{"compound": "ZrSn3S8", "space_group": "#166", "system": "+1.5% biaxial strain in the (0001) plane, other dimensions held", "method": "PBE", "E_strained − E_unstrained [meV atom⁻¹]": 3.057, "mean biaxial stress (tension positive) [GPa]": 1.289}
{"compound": "InNbO4", "space_group": "#65", "method": "MACE-MPA-0 (machine-learned potential)", "E_form [eV/atom]": -2.30}
{"compound": "HfTa3", "space_group": "Cmmm", "method": "LAK", "average DOS within approximately ±0.2 eV of the Fermi level [states/eV per atom]": 1.326}
{"compound": "MgSn3O4", "space_group": "#8", "method": "PBE", "computed band gap [eV]": 1.25}
{"compound": "TlSrLaWO6", "space_group": "#216", "method": "PBE", "atomic volume [Å3/atom]": 16.1}
{"compound": "Ag2In2IClBr2", "space_group": "P4mm", "method": "PBEsol", "electron effective mass m* [mₑ]": 0.48}
{"compound": "10H-ZnS", "space_group": "P63mc", "system": "+3% biaxial strain in the (10-10) plane", "method": "LDA", "computed smallest valence-to-conduction band gap at the same k-point [eV]": 1.401, "experiment": "unstrained ZnS (zincblende, F-43m): band gap = 3.54 eV (300 K, direct)"}
{"compound": "GeSe", "system": "sheet, +2.25% biaxial strain in its plane", "method": "revPBE", "computed band gap [eV]": 0.62}
{"compound": "CdHgSTe", "space_group": "#160", "system": "+0.75% shear strain between [1-100] and [0001]", "method": "PBEsol+D3", "E_strained − E_unstrained [meV atom⁻¹]": 0.041, "shear stress [GPa]": 0.068}
{"compound": "InGa3Se3S", "space_group": "P3m1", "system": "-2.4% biaxial strain in the (0001) plane", "method": "PBE+D3(BJ)", "E_strained − E_unstrained [meV atom⁻¹]": 10.03, "mean biaxial stress (tension positive) [GPa]": -2.735}
{"compound": "HfNiSi", "space_group": "#216", "system": "-1.5% biaxial strain in the (001) plane", "method": "PBEsol", "remark": "doubtful", "ε∞ (isotropic average)": 19.62, "isotropically averaged refractive index n(λ → ∞)": 4.430}
{"compound": "HgO", "space_group": "#154", "method": "r2SCAN+D3(BJ)-ATM", "remark": "without LO-TO splitting", "top zone-centre optical mode [cm-1]": 594}
{"compound": "CdHgTe2", "space_group": "#156", "system": "+1% uniaxial strain along [11-20], other dimensions held", "method": "PET-OMAD-S (machine-learned potential)", "E_strained − E_unstrained [meV atom⁻¹]": 0.594, "uniaxial stress (+ tensile, − compressive) [GPa]": 0.551}
{"compound": "Sr3ZrTi2O9", "space_group": "#65", "system": "-2.25% biaxial strain in the (001) plane", "method": "MACE-MPA-0+D3(BJ) (machine-learned potential)", "E_strained − E_unstrained [meV atom⁻¹]": 16.35, "mean biaxial stress (tension positive) [GPa]": -9.546}
{"compound": "hexagonal CdTe", "space_group": "#186", "system": "+1.6% biaxial strain in the (0001) plane", "method": "SevenNet-l3i5+D3(BJ) (machine-learned potential)", "lowest ω_opt(Γ) (< 0 if imaginary) [cm-1]": 23.55}
{"compound": "Mg2Cd2HgS5", "space_group": "#156", "method": "PBE", "E_form [eV/atom]": -0.84}
{"compound": "CuGaO2", "space_group": "#36", "method": "rev-vdW-DF2", "E_form [eV/atom]": -1.18}
{"compound": "FePtPdNi", "space_group": "#47", "method": "PET-OMat-S (machine-learned potential)", "lowest ω_opt(Γ) (< 0 if imaginary) [cm-1]": 113.7}
{"compound": "Hf2SnO6", "space_group": "#139", "method": "SevenNet-0 (machine-learned potential)", "atomic volume [Å3/atom]": 11.2}
{"compound": "Ca2H3NO6", "space_group": "#189", "method": "MACE-MPA-0 (machine-learned potential)", "atomic volume [Å3/atom]": 10.3}
{"compound": "rutile MnF2", "space_group": "#136", "system": "on the lattice of FeF2", "method": "PBE", "remark": "doubtful", "harmonic average of the effective mass of holes over crystal directions [mₑ]": 5.047}
{"compound": "Ca6CP2Te", "space_group": "#123", "method": "PBEsol", "mass density [g/cm^3]": 2.532, "avg. NN distance rNN [angstrom]": 2.836, "unit-cell edge length a [angstrom]": 5.203, "lattice parameter c [angstrom]": 10.71, "average distance from the P site to its 6 nearest neighbors [angstrom]": 2.666}
{"compound": "In2GaAlS6", "space_group": "#146", "method": "MACE-MPA-0 (machine-learned potential)", "lowest ω_opt(Γ) (< 0 if imaginary) [cm-1]": 67.87}
{"compound": "IrRh4Al5", "space_group": "#83", "method": "BLYP", "remark": "doubtful: it includes the strain energy of another functional's geometry", "E_form [eV/atom]": -1.00}